Q: What does harmonic transition-state theory on r2SCAN+rVV10//rev-vdW-DF2 give for the surface step NH₃* + O* → NH₂* + OH* on the (321) face of molybdenum (remark: the same calculation in rev-vdW-DF2 missed its lab check on barriers)?
A: The log10 of the reverse rate coefficient in s⁻¹ per surface site at 300 °C, for unit coverages of the reacting species is 2.8.

Q: What does harmonic transition-state theory on rev-vdW-DF2 give for the reaction SiH3SiH2* → SiH3* + SiH2* on Ru(0001) (remark: this method missed its lab check on barriers)?
A: The log10 of the reverse rate coefficient in s⁻¹ per surface site at 300 °C, for unit coverages of the reacting species is 8.4.

Q: What does harmonic transition-state theory on RPBE//rev-vdW-DF2 give for the reaction Al(iPr-amd)I2* → Al(iPr-amd)I* + I* on Al/Co-terminated CoAl(110) (iPr-amd: N,N'-diisopropylacetamidinate) (remark: a bond is so stretched that an adsorbate may be little more than its pieces; the program warned about an electronic state)?
A: The log10 of the reverse rate coefficient in s⁻¹ per surface site at 300 °C, for unit coverages of the reacting species is 6.5.

Q: What does harmonic transition-state theory on rev-vdW-DF2 give for the reaction cyclo[CH2CH2CH2CH2CHCH]* → cyclo[CH2CH2CH2CHCHCH]* + H* on Si-terminated C49-TiSi2(021) (axes a < c < b) (remark: this method missed its lab check on barriers; the surface itself rearranges)?
A: The log10 of the reverse rate coefficient in s⁻¹ per surface site at 300 °C, for unit coverages of the reacting species is 5.9.

Task: estimate the harmonic transition-state theory on optB88-vdW//rev-vdW-DF2 result for scission of surface-bound Rh(C₂H₄)₂ into surface-bound Rh(C₂H₄) and C₂H₄ on Rh(211) (remark: the same calculation in rev-vdW-DF2 missed its lab check on barriers; the barrier may be too low, as DFT didn't follow the whole path; an earlier saddle may be higher).
Answer: log10 of the reverse rate coefficient in s⁻¹ per surface site at 300 °C, for unit coverages of the reacting species 4.9

Task: estimate the harmonic transition-state theory on rev-vdW-DF2 result for the reaction cyclo[C(CH3)(NCH3)N(CH3)SiH]* → cyclo[C(CH3)(NCH3)N(CH3)Si]* + H* on Ir(111) (remark: this method missed its lab check on barriers).
Answer: log10 of the reverse rate coefficient in s⁻¹ per surface site at 300 °C, for unit coverages of the reacting species 3.3

Q: What does harmonic transition-state theory on RPBE//rev-vdW-DF2 give for Al(CH₃CH(CH₂)CH₃)2* + TiI₄* → Al(CH₃CH(CH₂)CH₃)2I* + TiI₃* on the Al-terminated γ-TiAl(110) surface (remark: may include the slab's own magnetism; the program warned about an electronic state; close to its periodic image, so may depend on the cell's size; no saddle was found on the path)?
A: The log10 of the reverse rate coefficient in s⁻¹ per surface site at 300 °C, for unit coverages of the reacting species is 5.9.

Q: What does harmonic transition-state theory on rev-vdW-DF2 give for the reaction cyclo[CH(SiH)CHCHCHCH]* → cyclo[CH(Si)CHCHCHCH]* + H* on Ni/Si-terminated NiSi(010) (axes b < a < c) (remark: this method missed its lab check on barriers; a lower minimum than the products' lies just after the saddle)?
A: The log10 of the reverse rate coefficient in s⁻¹ per surface site at 300 °C, for unit coverages of the reacting species is 11.2.

Q: What does harmonic transition-state theory on RPBE//rev-vdW-DF2 give for the surface reaction Mo(NH₂)(ads) → Mo(NH)(ads) + H(ads) on the Mo/N-terminated (001) plane of β-Mo₂N (remark: the program warned about an electronic state)?
A: The log10 of the reverse rate coefficient in s⁻¹ per surface site at 300 °C, for unit coverages of the reacting species is 2.4.

Task: estimate the harmonic transition-state theory on r2SCAN+rVV10//rev-vdW-DF2 result for CH₂OH* → CHOH* + H* on the Si-terminated (10-11) surface of hexagonal MoSi₂ (remark: the same calculation in rev-vdW-DF2 missed its lab check on barriers).
Answer: log10 of the reverse rate coefficient in s⁻¹ per surface site at 300 °C, for unit coverages of the reacting species 4.7

Q: What does harmonic transition-state theory on RPBE//rev-vdW-DF2 give for the dissociation of adsorbed Nb(CH₂)(CH₃)₂Cl₂ into adsorbed Nb(CH₃)₂Cl₂ and CH₂ on the Si-terminated NbSi₂(10-12) surface (remark: the surface itself rearranges; the barrier may be far too high, as the path may not begin at the reactant's lowest pose)?
A: The log10 of the reverse rate coefficient in s⁻¹ per surface site at 300 °C, for unit coverages of the reacting species is -1.7.

Task: estimate the harmonic transition-state theory on RPBE//rev-vdW-DF2 result for the reaction Al(CH3)2BrCl* → Al(CH3)2Br* + Cl* on Al-terminated Al3Ti(110) (remark: an adsorbate has partly split; the path may rise further; only an estimate, as no saddle converged; further bonds break past the saddle).
Answer: log10 of the reverse rate coefficient in s⁻¹ per surface site at 300 °C, for unit coverages of the reacting species 8.5